First-principles data

Compound, Space group, Case, Theory, Remark, "Apparent c-axis diffusion activation energy at 300 °C, Pd antisite–vacancy complex mechanism, formation plus migration [eV]"
hexagonal Pd2Si, "P-62m, No. 189", 0.2 at.% Pd-rich, PBEsol + dilute-defect thermodynamics, "the same calculation in r2SCAN missed its lab check on diffusion in compounds; may not be converged with the cell's size; the crystal distorts easily, so it may depend on the cell", 0.72